Simulation summary

Within r²SCAN+rVV10, AuSb4 (P2_1/c) is found to have a total DOS at the Fermi energy calculated with SOC of 0.36 per eV per atom. Sr3Pd2Sn2 (Pbcm) was studied in r²SCAN, where its total DOS at the Fermi energy calculated with SOC equals 0.36 per eV per atom. Within r²SCAN, BaAuGaGe2 (I-4m2) is found to have a total DOS at the Fermi energy calculated with SOC of 0.25 per eV per atom. Within r²SCAN, La2Pt3AuGe4 (P-4m2) is found to have a total DOS at the Fermi energy calculated with SOC of 0.45 per eV per atom. BaNiBi2 (Cmcm) was studied in r²SCAN+rVV10, where its total DOS at the Fermi energy calculated with SOC equals 0.38 per eV per atom. Sc2ReB6 (Pbam) was studied in r²SCAN, where its total DOS at the Fermi energy calculated with SOC equals 0.20 per eV per atom. La5Ir2Ag2 (Cmce) was studied in r²SCAN, where its total DOS at the Fermi energy calculated with SOC equals 1.02 per eV per atom. Within r²SCAN, Sr4AuGa3 (Pmm2) is found to have a total DOS at the Fermi energy calculated with SOC of 0.77 per eV per atom. Within r²SCAN+rVV10, In2SbSe (P4/mmm) is found to have a total DOS at the Fermi energy calculated with SOC of 0.30 per eV per atom. Ag6AuSn (P-6m2) was studied in r²SCAN, where its total DOS at the Fermi energy calculated with SOC equals 0.26 per eV per atom. Within r²SCAN, CaLaZnSn (F-43m) is found to have a total DOS at the Fermi energy calculated with SOC of 0.75 per eV per atom. uranium diantimonide (P4/nmm) was studied in r²SCAN+rVV10, where its total DOS at the Fermi energy calculated with SOC equals 0.59 per eV per atom. Within r²SCAN+rVV10, Y8SiBi3Te4 (R-3m) is found to have a total DOS at the Fermi energy calculated with SOC of 0.39 per eV per atom. Zr2AuAl2 (C2/m) was studied in r²SCAN, where its total DOS at the Fermi energy calculated with SOC equals 0.42 per eV per atom. Ca2CuTaO6 (P2_1/m) was studied in r²SCAN, where its total DOS at the Fermi energy calculated with SOC equals 0.05 per eV per atom and its atomisation energy per atom including spin-orbit effects equals 5.86 eV/atom. CaScAu2 (P4/mmm) was studied in r²SCAN, where its total DOS at the Fermi energy calculated with SOC equals 0.53 per eV per atom.